First-principles data

* amorphous In2O3, O atom (bonded to 4 In; 2.73 Å from the defect) at interstitial H (charge +1; as a hydroxyl; nearest metals In at 2.5 Å, In at 2.5 Å, In at 2.7 Å, In at 2.8 Å and In at 2.9 Å): HSE06 on r²SCAN geometries (remark: such values missed their lab check; a learned potential made the glass) electric quadrupole coupling constant C_Q of the O-17 nucleus -3.07 MHz
* reaction PbF3(g) → PbF2(g) + F(g): B2GP-PLYP-D3(BJ)//ωB97X-D3(BJ) (remark: not checked against measurements) energy required to break the bond at T = 0 K 1.28 eV
* zinc-blende CdS [F-43m], interstitial Cl, with the pure elements as reservoirs: r²SCAN with HSE06 band edges (remark: a lower state may be missing; not checked against measurements) defect formation enthalpy with the Fermi energy at midgap 0.99 eV, stable charge state q at midgap E_F 1 e
* 3C-silicon carbide, point defect Al_Si, -1 charge state, 1 × 10²⁰ defects per cm³, excluding phonon scattering by free carriers: HSE06 (partly with r²SCAN force constants) + T-matrix and Boltzmann transport (remark: the same calculation in r2SCAN missed its lab check on dopants that give free carriers; the defect's scattering is probably a little low) phonon heat conductivity at a temperature of 200 K 816 W m-1 K-1, phonon heat conductivity at a temperature of 400 K 323 W m-1 K-1, phonon heat conductivity at a temperature of 600 K 203 W m-1 K-1
* the (031) twin boundary in monoclinic HfO2: PBEsol (remark: not checked against measurements) specific grain boundary energy 1.556 J/m^2
* amorphous In-Ga oxide (In:Ga = 1:1), H atom (neighbours In at 1.87 Å (which has 5 O), In at 2.33 Å (6 O); nearest O at 2.65 and 2.71 Å) at interstitial H (charge -1; as H on metal; nearest metals In at 1.9 Å, In at 2.3 Å, In at 2.7 Å, In at 3.2 Å and Ga at 3.4 Å): HSE06 on r²SCAN geometries (remark: such values missed their lab check, which had only other elements; a learned potential made the glass; usually not the lowest form at this charge) ²H quadrupolar coupling constant (C_Q) 0.042 MHz, η (EFG) 0.29
* methylated amorphous SiO2 (a model of SiOCH), with 2.8 Si-CH3 and 1.4 OH per nm², reaction O-H* + HfCp2Me2 → O-Hf(C5H5)2Me* + CH4 (HfCp2Me2 = bis(cyclopentadienyl)dimethylhafnium), 1.45 nm² cell: r²SCAN+rVV10 (remark: one patch of a glass that a learned potential made; the slab may have a lower form) newly formed Hf-O bond length in the product 1.97 Å
* gas-phase electron-impact dissociative ionization e + CBr2I → CBrI⁺ + Br + 2e: r²SCAN-D4//ωB97X-D3(BJ) (remark: not checked against measurements) E_th (thermochemical, 0 K) 10.78 eV
* low-density a-InGaZnO4 (ρ = 5.24 g/cm³), O atom (bonded to 1 In, 1 Ga and 2 Zn at 1.90 to 2.19 Å), non-defective cell, melt-quench realization 5: r²SCAN with semicore states (remark: such values missed their lab check; a learned potential made the glass; the sign means little, as η is near 1) electric quadrupole coupling constant C_Q of the O-17 nucleus -3.08 MHz
* Ru (0001), bare, reaction Hf(NMe2)4 → Hf(NMe2)3* + NMe2* (Hf(NMe2)4 = tetrakis(dimethylamido)hafnium) at a full inhibitor layer of 1,3-dimethylimidazol-2-ylidene (bound by IMe → C5H7N2* + ½ H2; 3.8 per nm²), 1.57 nm² periodic slab, gas held at 10 Pa: transition-state theory on rev-vdW-DF2//r²SCAN+rVV10 (remark: not checked against measurements; from a constrained structure, not a true saddle; with estimated vibrations) log10 of the rate constant from the adsorbed state in s⁻¹ at 250 °C -60.2
* aqueous cleavage of the Ge-Ge bond of Ge(GeH3)(OH)2-GeH3 (a cluster model of germanium) by water (helped by ethylenediamine), associative attack at 1 molar etchant, with 3 more water molecules included explicitly: ωB97M-V/C-PCM//B3LYP-D4 (remark: this method missed its lab check; the change with temperature is unreliable; ωB97M-V's barriers for Ge and SiGe are far above those from measured etch rates) common logarithm of the transition-state theory (TST) rate per bond per second in 1 molar etchant at 80 °C -1.2
* the aqueous cleavage of the Si-O bond of Si(OH)2F-OSi(OH)3 (a cluster model of SiO2) by HF2⁻ with NH4⁺, 3 further explicit waters, etchant at 1 mol/L, its parts already together, associative path: ωB97M-V/SMD//B3LYP-D4 (remark: this method missed its lab check) electronic energy ΔE of the product complex referenced to the free reactants -99.1 kJ mol⁻¹